As measured, WS2 (P63/mmc) has a smallest direct gap of 1.98 eV (300 K, A exciton transition energy, exciton binding not added). 2H-WS2 (P63/mmc) was studied in DFT-LDA, where its computed min. direct gap equals 1.746 eV.
Within GGA-PBEsol, the point defect Bi_Ca in orthorhombic CaVO3 (1-in-8 replacement) is found to have a mean density of states in a window of roughly ±0.4 eV centred on E_F of 0.400 states/eV per atom and a largest on-site spin moment of 0.390 μB.